Calculated properties

Crystal; Space group; Case; Method; Remark; Result
trigonal Sn2GeSeTe2; No. 156; -3% biaxial strain in the (0001) plane; HSE06 hybrid DFT; -; "strain-induced change in total energy 13.05 meV/atom; avg. in-plane stress (+ = tension) -2.539 GPa"
orthorhombic Sr-Ag compound SrAg3; No. 59; -; r²SCAN+SOC; -; ΔHf -0.18 eV per atom
orthorhombic Ta-W-Cr compound Ta3W3Cr2; No. 71; -; MACE-MPA-0 (machine-learned potential); -; wavenumber of the lowest-lying optical phonon at the Brillouin zone centre (negative if imaginary) 90.12 cm^-1
orthorhombic Ag2MgGeSe4; No. 42; -; DFT (PBEsol); -; "optical transition energy (median) 3.443 eV; energy relative to the ordered I-4 structure 13.70 meV/atom"
orthorhombic hafnium palladium oxide (Hf3PdO); No. 63; -; PET-OMat-S (machine-learned potential); -; bulk modulus B0 160 GPa
rhombohedral Cu-In-Sn compound Cu4In2Sn; No. 166; at 6 GPa; DFT (PBEsol); -; mean density of states in a window of roughly ±0.2 eV centred on EF 0.333 states/eV per atom
monoclinic benzene (C6H6); No. 14; at 1 GPa; HSE06+D3; doubtful: two programs disagree under rVV10; volumetric strain -8.335 %
monoclinic Sn3NbS5Se3; No. 8; at 2 GPa; LAK; -; mean density of states in a window of roughly ±0.4 eV centred on EF 0.299 states/eV per atom